{"formula": "NbW3S4Se4", "sg": "#187", "case": "V(Se)× (site 1 of 2), 36-atom cell", "xc": "LDA", "average DOS within approximately ±0.4 eV of the Fermi level [states/eV per atom]": 0.249}
{"formula": "Sr4SbP2", "sg": "#122", "case": "Sb(P)×, 28-atom cell", "xc": "SCAN+rVV10", "average DOS within approximately ±0.4 eV of the Fermi level [states/eV per atom]": 0.713}
{"formula": "Ta5W2CN6", "sg": "#156", "case": "O(N) (site 3 of 6), 16.7% O", "xc": "PBEsol", "average DOS within approximately ±0.4 eV of the Fermi level [states/eV per atom]": 0.322}
{"formula": "ordered Zr0.5Ti0.5TaN2", "sg": "#25", "case": "Hf(Ti), 1 in 4", "xc": "PBEsol", "average DOS within approximately ±0.4 eV of the Fermi level [states/eV per atom]": 0.353}
{"formula": "Ti2Nb5Mo", "sg": "#139", "case": "Ta(Nb) (8-fold site), 20% Ta", "xc": "TM", "average DOS within approximately ±0.4 eV of the Fermi level [states/eV per atom]": 1.479}
{"formula": "Nb2WSiGe", "sg": "Pmc21", "xc": "HSE06", "average DOS within approximately ±0.4 eV of the Fermi level [states/eV per atom]": 0.452, "ΔH_mix relative to Nb2WSi2 (P4/mbm) and Nb2WGe2 (P4/mbm) [meV/atom]": 0.187}
{"formula": "Ca3Pd2Ga3Ge", "sg": "#157", "case": "Ge(Ga)×, 27-atom cell", "xc": "HSE12s", "average DOS within approximately ±0.4 eV of the Fermi level [states/eV per atom]": 0.318}
{"formula": "Mg4CuIn", "sg": "C2/c", "xc": "HSE06", "average DOS within approximately ±0.4 eV of the Fermi level [states/eV per atom]": 0.306}